DFT results

strained hBN:C [ε = (−0.5, +2)%, C_B at (0,0), (0,1), (1,0), (1,1) and C_N at (0,-1), (0,0), (1,-1), (1,0)] by r2SCAN Berry phase and orbital centroids => Stark dipole 4.60 D